HISS gives Ti7WSn2C4P2 (space group #39) (far pair) (remark: doubtful: it includes the strain energy of another functional's geometry) a binding energy Eb of the defect pair (negative for attraction) of 0.247 eV.
DFT (PBEsol) gives a neutral vacancy on the hafnium sublattice (VHf) (next to 6 C) in Hf4BC3 (space group #221) (32-atom cell, from the pure elements) a defect formation energy of 10.03 eV.
DFT (PBEsol) predicts that a substitutional tungsten impurity at the chromium site (WCr) in La2CrAl3 (space group #194) (1 in 6) has a N(E) within ~0.4 eV of EF of 0.709 states/eV per atom, a spin polarization near EF of -14.14 %, a cell spin magnetic moment of 12.63 Bohr magnetons and a highest spin magnetic moment among all atomic sites of 2.969 Bohr magnetons.
r2SCAN+SOC predicts that Al substituting for B in Mg2Rh5GaB2 (space group P4/mbm) (1 in 8) has a N(E) within ~0.4 eV of EF of 0.276 states/eV per atom.
MACE-MPA-0 (machine-learned potential) gives Ba5S4Te (space group #71) an E_form of -2.00 eV/atom.
DFT (PBEsol) gives Ag4Al5 (space group #2) a calculated electronic band gap of 0.00 eV.
HSE06 hybrid DFT gives a neutral vacancy on the gallium sublattice (VGa) (14-fold site) in YCo4Ga8 (space group #139) (26-atom cell, from the pure elements) (remark: doubtful: it includes the strain energy of another functional's geometry) a defect formation energy of 1.15 eV.
HSE06 hybrid DFT predicts that a substitutional germanium impurity at the aluminum site (GeAl) in Zr6RhAl2 (space group #189) (1 in 6) has a substitution energy E_sub of -0.99 eV.